Simulation summary

w-BAs / revPBE (remark: doubtful: it includes the strain energy of another functional's geometry) / energy relative to zinc blende 9.97 meV per atom
wurtzite BP / PET-OMat-S (machine-learned potential) / energy relative to zinc blende 13.23 meV per atom